Simulation summary

triclinic Ag7 Cd4 Li1 Se8 Si4 Te8 (P1)
functional: r²SCAN+rVV10
net moment: 0.00 μB/atom

HfMoMn (Imma)
functional: DFT-r2SCAN
net moment: 0.00 μB/atom

orthorhombic As1 Co1 Nb1 (Pnma)
functional: DFT-PBEsol
net moment: 0.00 μB/atom

monoclinic Ga1 S3 Zr3 (P2₁/m)
functional: DFT-r2SCAN
net moment: 0.00 μB/atom